compound & space group & functional & remark & magnetic moment per atom [Bohr magnetons per atom] \\
\hline
LiZnTaO₄ & Imma & DFT-r2SCAN & - & 0.0 \\
ordered BaZr₀.₂₅Ti₀.₇₅O₃ & I4mm & DFT-r2SCAN & - & 0.0 \\
Sr₈Mn₇TaSe₈O₄₈ & C2 & r2SCAN+U & the magnetic order is undecided & 0.1 \\
NiSi & P6/mmm & DFT-r2SCAN & - & 0.0 \\
Ta₄₈MnSi₁₅ & P1 & DFT-r2SCAN & - & 0.0 \\
KNi10Ge5 & P4/mmm & DFT-r2SCAN & - & 0.0 \\
Li₇CuCl₈ & Fm3̄m & DFT-r2SCAN & - & 0.0 \\
NaAcMg₄Zn₁₂N₁₂ & R3 & HSEsol & - & 0.0 \\